DFT results

crystal & symmetry & case & theory & remark & result \\
\hline
ZnSiBi$_{2}$ & I$\bar{4}$2d & - & DFT-PBEsol & metallic, and in good metals electrons carry most of the heat; the lattice part leaves out scattering by electrons, so may be too high & frequency of the lowest Γ-point optical mode (negative values denote imaginary frequencies) 29.44 cm-1; orientation-averaged phonon thermal conductivity at 300 K 6.260 W m-1 K-1; κ$_{ph}$(300 K) perpendicular to the c axis 6.277 W m-1 K-1; κ$_{ph}$ ∥ c at 300 K 6.227 W m-1 K-1; κ$_{l}$,avg (300 K, no isotope scattering) 6.329 W m-1 K-1 \\
TaPd$_{2}$P$_{2}$ & P$\bar{3}$m1 & - & PET-OMat-S (machine-learned potential) & - & frequency of the lowest Γ-point optical mode (negative values denote imaginary frequencies) 97.68 cm-1 \\
Ba2Ta2O7 & Imma & - & DFT-HSE06 & - & frequency of the lowest Γ-point optical mode (negative values denote imaginary frequencies) -35.20 cm-1 \\
Ga6N2P3As & P3m1 & - & MACE-MPA-0 (machine-learned potential) & - & frequency of the lowest Γ-point optical mode (negative values denote imaginary frequencies) 40.42 cm-1 \\
Ta$_{2}$NbRu$_{6}$Pt$_{3}$ & C2/m & at 2 GPa & DFT-r2SCAN & - & frequency of the lowest Γ-point optical mode (negative values denote imaginary frequencies) 95.66 cm-1 \\
ordered Ba$_{0.5}$Ca$_{0.5}$O & P4/mmm & - & PET-OMat-S (machine-learned potential) & - & frequency of the lowest Γ-point optical mode (negative values denote imaginary frequencies) -205.7 cm-1 \\
WCr$_{2}$ & Fd$\bar{3}$m & - & DFT-r2SCAN & - & frequency of the lowest Γ-point optical mode (negative values denote imaginary frequencies) 97.37 cm-1 \\
Ca$_{2}$FeO$_{3}$ & Immm & - & DFT-r2SCAN & doubtful & frequency of the lowest Γ-point optical mode (negative values denote imaginary frequencies) 130.7 cm-1 \\